Computed values

Q: What does r2SCAN meta-GGA give for a freestanding 0.67 nm (010) film of NiSi [Pnma, no. 62] (thickness: 4 atomic layers, top-side adsorbate: ordered F at 3.5 atoms/nm², temperature: 300 K, transport direction: [100]) (remark: not checked against measurements)?
A: The ballistic conductance divided by width (G_b/W) is 4.50 G₀/nm, the ballistic Landauer conductance per cross-sectional area G/A is 0.522 ×10¹⁵ S/m², the ratio of ballistic conductance per cross-sectional area to that of the bulk is 0.807, the fraction of bulk conductivity at the same constant scattering time is 0.480 and the ballistic conductance ratio G/G_clean (same crystallographic direction) is 0.766.

Task: estimate the RPBE on rescaled r2SCAN geometries result for a freestanding 0.44 nm (100) film of CoSi₂ [Fm-3m, no. 225] (3 atomic planes, both outermost planes Si, [001] transport at 300 K) (remark: not checked against measurements).
Answer: ballistic conductance divided by width (G_b/W) 7.54 G₀/nm, ballistic Landauer conductance per cross-sectional area G/A 1.30 ×10¹⁵ S/m², ratio of ballistic conductance per cross-sectional area to that of the bulk 1.65 and fraction of bulk conductivity at the same constant scattering time 1.73

Task: estimate the RPBE on rescaled r2SCAN geometries result for a freestanding 1.12 nm (111) film of RuAl [Pm-3m, no. 221] (13 atomic planes, both outermost planes Al, [1-21] transport at 300 K) (remark: not checked against measurements).
Answer: ballistic conductance divided by width (G_b/W) 10.5 G₀/nm, ballistic Landauer conductance per cross-sectional area G/A 0.717 ×10¹⁵ S/m², ratio of ballistic conductance per cross-sectional area to that of the bulk 0.538 and fraction of bulk conductivity at the same constant scattering time 0.232

Q: What does r2SCAN on rescaled PBEsol geometries give for a freestanding 0.39 nm (100) film of Pt [Fm-3m, no. 225] (2 ML, T = 300 K, I ∥ [011]) (remark: not checked against measurements)?
A: The ballistic conductance divided by width (G_b/W) is 8.63 G₀/nm, the ballistic Landauer conductance per cross-sectional area G/A is 1.70 ×10¹⁵ S/m², the ratio of ballistic conductance per cross-sectional area to that of the bulk is 0.834 and the fraction of bulk conductivity at the same constant scattering time is 0.617.

Q: What does RPBE on rescaled r2SCAN geometries give for a freestanding 1.41 nm (110) film of CuAl₂ [I4/mcm, no. 140] (atomic layers: 13, termination: Al on both faces, as-cut spacing to next Al layer: 1.35 Å, temperature: 300 K, transport direction: [1-1-1]) (remark: not checked against measurements)?
A: The Sharvin conductance per unit width with E_F shifted by -0.2 eV is 15.6 G₀/nm, the Sharvin conductance per unit width with E_F shifted by -0.1 eV is 14.5 G₀/nm, the Sharvin conductance per unit width with E_F shifted by +0.1 eV is 14.5 G₀/nm and the Sharvin conductance per unit width with E_F shifted by +0.2 eV is 13.8 G₀/nm.

Task: estimate the RPBE on rescaled PBEsol geometries result for a free-standing 1.19 nm thick (0001) film of Co [P63/mmc] (6 atomic layers, 300 K, current along [1-100]) (remark: not checked against measurements; a lower magnetic state may have been missed).
Answer: ballistic conductance divided by width (G_b/W) 16.8 G₀/nm, ballistic Landauer conductance per cross-sectional area G/A 1.07 ×10¹⁵ S/m², ratio of ballistic conductance per cross-sectional area to that of the bulk 1.03, fraction of bulk conductivity at the same constant scattering time 1.16 and percentage of ballistic conductance carried by majority-spin electrons 45 %

Q: What does PBEsol on rescaled r2SCAN geometries give for a freestanding 0.46 nm (111) film of Mo₃Al [Pm-3n, no. 223] (7 atomic planes, both outermost planes Al, [1-21] transport at 300 K) (remark: not checked against measurements)?
A: The ballistic conductance divided by width (G_b/W) is 2.56 G₀/nm, the ballistic Landauer conductance per cross-sectional area G/A is 0.430 ×10¹⁵ S/m², the ratio of ballistic conductance per cross-sectional area to that of the bulk is 0.850 and the fraction of bulk conductivity at the same constant scattering time is 0.319.

Q: What does r2SCAN meta-GGA give for a freestanding 0.64 nm (110) film of IrAl [Pm-3m, no. 221] (thickness: 3 atomic layers, top-side adsorbate: ordered N at 7.9 atoms/nm², temperature: 300 K, transport direction: [001]) (remark: not checked against measurements; the adsorbed layer is unstable against desorbing as molecules)?
A: The ballistic conductance divided by width (G_b/W) is 7.76 G₀/nm, the ballistic Landauer conductance per cross-sectional area G/A is 0.946 ×10¹⁵ S/m², the ratio of ballistic conductance per cross-sectional area to that of the bulk is 2.93, the fraction of bulk conductivity at the same constant scattering time is 2.11 and the ballistic conductance ratio G/G_clean (same crystallographic direction) is 0.885.

Task: estimate the r2SCAN meta-GGA result for a freestanding 2.32 nm (100) film of Cu [Fm-3m, no. 225] (13 ML, T = 300 K, I ∥ [001]) (remark: not checked against measurements).
Answer: ballistic conductance divided by width (G_b/W) 31.4 G₀/nm, ballistic Landauer conductance per cross-sectional area G/A 1.05 ×10¹⁵ S/m², ratio of ballistic conductance per cross-sectional area to that of the bulk 0.946 and fraction of bulk conductivity at the same constant scattering time 0.914

Task: estimate the r2SCAN meta-GGA result for a freestanding 2.27 nm (110) film of WSi₂ [I4/mmm, no. 139] (10 ML, T = 300 K, I ∥ [1-1-1]) (remark: not checked against measurements).
Answer: ballistic conductance divided by width (G_b/W) 7.66 G₀/nm, ballistic Landauer conductance per cross-sectional area G/A 0.261 ×10¹⁵ S/m², ratio of ballistic conductance per cross-sectional area to that of the bulk 1.71 and fraction of bulk conductivity at the same constant scattering time 0.882

Q: What does r2SCAN meta-GGA give for a freestanding 3 nm (100) film of Mo [Im-3m, no. 229] (19 ML, T = 300 K, I ∥ [011]) (remark: not checked against measurements)?
A: The Sharvin conductance per unit width with E_F shifted by -0.2 eV is 33.2 G₀/nm, the Sharvin conductance per unit width with E_F shifted by -0.1 eV is 29.5 G₀/nm, the Sharvin conductance per unit width with E_F shifted by +0.1 eV is 31.3 G₀/nm and the Sharvin conductance per unit width with E_F shifted by +0.2 eV is 34.8 G₀/nm.

Q: What does RPBE on rescaled r2SCAN geometries give for a freestanding 0.76 nm (100) film of Rh [Fm-3m, no. 225] (thickness: 4 atomic layers, top-side adsorbate: ordered F at 6.9 atoms/nm², temperature: 300 K, transport direction: [001]) (remark: not checked against measurements; functionals differ widely on its moments)?
A: The ballistic conductance divided by width (G_b/W) is 14.9 G₀/nm, the ballistic Landauer conductance per cross-sectional area G/A is 1.50 ×10¹⁵ S/m², the ratio of ballistic conductance per cross-sectional area to that of the bulk is 0.642, the fraction of bulk conductivity at the same constant scattering time is 0.374 and the ballistic conductance ratio G/G_clean (same crystallographic direction) is 0.719.

Q: What does r2SCAN meta-GGA give for a free-standing 1.24 nm thick (111) film of NiSi2 [Fm-3m] (12 atomic layers, both faces Si-terminated and cut 0.78 Å above the next Ni layer, 300 K, current along [1-21]) (remark: not checked against measurements)?
A: The Sharvin conductance per unit width with E_F shifted by -0.2 eV is 6.29 G₀/nm, the Sharvin conductance per unit width with E_F shifted by -0.1 eV is 6.30 G₀/nm, the Sharvin conductance per unit width with E_F shifted by +0.1 eV is 9.62 G₀/nm and the Sharvin conductance per unit width with E_F shifted by +0.2 eV is 10.2 G₀/nm.

Q: What does RPBE on rescaled r2SCAN geometries give for a freestanding 0.75 nm (110) film of TiN [Fm-3m, no. 225] (5 ML, T = 300 K, I ∥ [1-10]) (remark: not checked against measurements)?
A: The ballistic conductance divided by width (G_b/W) is 8.40 G₀/nm, the ballistic Landauer conductance per cross-sectional area G/A is 0.861 ×10¹⁵ S/m², the ratio of ballistic conductance per cross-sectional area to that of the bulk is 0.700 and the fraction of bulk conductivity at the same constant scattering time is 0.452.

Q: What does r2SCAN meta-GGA give for a free-standing 2.39 nm thick (0001) film of MoP [P-6m2] (15 atomic layers, both faces Mo-terminated, 300 K, current along [1-100]) (remark: not checked against measurements)?
A: The Sharvin conductance per unit width with E_F shifted by -0.2 eV is 18.0 G₀/nm, the Sharvin conductance per unit width with E_F shifted by -0.1 eV is 18.4 G₀/nm, the Sharvin conductance per unit width with E_F shifted by +0.1 eV is 16.9 G₀/nm and the Sharvin conductance per unit width with E_F shifted by +0.2 eV is 16.4 G₀/nm.

Task: estimate the r2SCAN meta-GGA result for a freestanding 1.71 nm (001) film of TaP [I4₁md, no. 109] (12-atomic-layer slab, asymmetrically terminated, topmost layer Ta, 300 K, J ∥ lower-σ in-plane <100> axis) (remark: not checked against measurements; magnetic here, unlike the bulk, perhaps spuriously; functionals differ widely on its moments).
Answer: ballistic conductance divided by width (G_b/W) 6.41 G₀/nm, ballistic Landauer conductance per cross-sectional area G/A 0.290 ×10¹⁵ S/m², ratio of ballistic conductance per cross-sectional area to that of the bulk 5.69, fraction of bulk conductivity at the same constant scattering time 3.73 and percentage of ballistic conductance carried by majority-spin electrons 48 %

Q: What does RPBE on rescaled r2SCAN geometries give for a freestanding 1.16 nm (100) film of Nb [Im-3m, no. 229] (7 ML, T = 300 K, I ∥ [001]) (remark: not checked against measurements)?
A: The Sharvin conductance per unit width with E_F shifted by -0.2 eV is 18.5 G₀/nm, the Sharvin conductance per unit width with E_F shifted by -0.1 eV is 19.4 G₀/nm, the Sharvin conductance per unit width with E_F shifted by +0.1 eV is 15.0 G₀/nm and the Sharvin conductance per unit width with E_F shifted by +0.2 eV is 15.2 G₀/nm.

Task: estimate the PBEsol on rescaled r2SCAN geometries result for a freestanding 0.68 nm (110) film of Ir [Fm-3m, no. 225] (thickness: 5 atomic layers, top-side adsorbate: ordered Cl at 9.5 atoms/nm², temperature: 300 K, transport direction: [1-10]) (remark: not checked against measurements; functionals differ widely on its moments; the adsorbed atoms are so close that they probably repel and overlap).
Answer: ballistic conductance divided by width (G_b/W) 14.6 G₀/nm, ballistic Landauer conductance per cross-sectional area G/A 1.66 ×10¹⁵ S/m², ratio of ballistic conductance per cross-sectional area to that of the bulk 0.814, fraction of bulk conductivity at the same constant scattering time 0.497 and ballistic conductance ratio G/G_clean (same crystallographic direction) 0.944

Task: estimate the RPBE on rescaled r2SCAN geometries result for a free-standing 0.68 nm thick (110) film of MoSi2 [I4/mmm] (3 atomic layers, 300 K, current along [1-1-1]) (remark: not checked against measurements).
Answer: ballistic conductance divided by width (G_b/W) 5.36 G₀/nm, ballistic Landauer conductance per cross-sectional area G/A 0.606 ×10¹⁵ S/m², ratio of ballistic conductance per cross-sectional area to that of the bulk 4.17 and fraction of bulk conductivity at the same constant scattering time 2.71

Q: What does RPBE on rescaled r2SCAN geometries give for a freestanding 1.1 nm (100) film of CoSi [P2₁3, no. 198] (ordered adsorption of 5.2 F atoms per nm² on the upper surface of a film 20 atomic layers thick, both surfaces ending in Co/Si and cut 0.87 Å above the next Co/Si layer, current flow at 300 K along the in-plane <100> direction that conducts better) (remark: not checked against measurements; functionals differ widely on its moments)?
A: The Sharvin conductance per unit width with E_F shifted by -0.2 eV is 4.43 G₀/nm, the Sharvin conductance per unit width with E_F shifted by -0.1 eV is 3.77 G₀/nm, the Sharvin conductance per unit width with E_F shifted by +0.1 eV is 4.02 G₀/nm and the Sharvin conductance per unit width with E_F shifted by +0.2 eV is 3.77 G₀/nm.

Q: What does PBEsol on rescaled r2SCAN geometries give for a freestanding 0.7 nm (10-10) film of Ru [P6₃/mmc, no. 194] (atomic layers: 6, termination: Ru on both faces, cut 0.78 Å above the adjacent layer, top-face adsorbate: ordered N, 8.7 at./nm², temperature: 300 K, transport direction: [0001]) (remark: not checked against measurements; functionals differ widely on its moments)?
A: The Sharvin conductance per unit width with E_F shifted by -0.2 eV is 4.77 G₀/nm, the Sharvin conductance per unit width with E_F shifted by -0.1 eV is 6.23 G₀/nm, the Sharvin conductance per unit width with E_F shifted by +0.1 eV is 7.50 G₀/nm and the Sharvin conductance per unit width with E_F shifted by +0.2 eV is 7.58 G₀/nm.

Task: estimate the r2SCAN meta-GGA result for a freestanding 1.29 nm (100) film of NiAl [Pm-3m, no. 221] (9-atomic-layer slab, Al termination on both surfaces, ordered N overlayer adsorbed on the upper one at a coverage of 6.1 atoms/nm², 300 K, current ∥ [011]) (remark: not checked against measurements).
Answer: Sharvin conductance per unit width with E_F shifted by -0.2 eV 14.2 G₀/nm, Sharvin conductance per unit width with E_F shifted by -0.1 eV 14.1 G₀/nm, Sharvin conductance per unit width with E_F shifted by +0.1 eV 14.4 G₀/nm and Sharvin conductance per unit width with E_F shifted by +0.2 eV 14.4 G₀/nm

Q: What does PBEsol + non-self-consistent spin-orbit coupling on rescaled r2SCAN geometries give for a freestanding 0.67 nm (111) film of Ta [Im-3m, no. 229] (7 ML, T = 300 K, I ∥ [1-21]) (remark: not checked against measurements; functionals differ widely on its moments)?
A: The ballistic conductance divided by width (G_b/W) is 5.56 G₀/nm, the ballistic Landauer conductance per cross-sectional area G/A is 0.650 ×10¹⁵ S/m², the ratio of ballistic conductance per cross-sectional area to that of the bulk is 0.357 and the fraction of bulk conductivity at the same constant scattering time is 0.161.

Q: What does RPBE on rescaled r2SCAN geometries give for a freestanding 1.19 nm (111) film of Ag [Fm-3m, no. 225] (5 ML, T = 300 K, I ∥ [1-21]) (remark: not checked against measurements)?
A: The ballistic conductance divided by width (G_b/W) is 13.1 G₀/nm, the ballistic Landauer conductance per cross-sectional area G/A is 0.835 ×10¹⁵ S/m², the ratio of ballistic conductance per cross-sectional area to that of the bulk is 1.01 and the fraction of bulk conductivity at the same constant scattering time is 0.982.